| Formula | Space group | Theory | Remark | Excess enthalpy over a mechanical mixture of C2/m Ga2O3 and C2/m Al2O3 [meV per atom] |
|---|---|---|---|---|
| Al3GaO6 | Cm | LAK | doubtful: it includes the strain energy of another functional's geometry | 10.81 |
| ordered Al0.5Ga1.5O3 | Cm | PBE+D3(BJ) | doubtful: it includes the strain energy of another functional's geometry | 9.993 |